Calculated properties

Compound	Case	Method	Remark	Sb 3d binding energy minus that of antimony substituting for silicon in charge state +1 [eV]
Si (silicon)	complex of the C interstitial and a substitutional Sb impurity, charge -1, atom: Sb with 5 Si at 2.56 to 2.88 Å, part of the defect	PBEsol ΔSCF on r2SCAN geometries	such values missed their lab check, which had only other elements; one k-point can split like atoms by about 0.3 eV	-0.85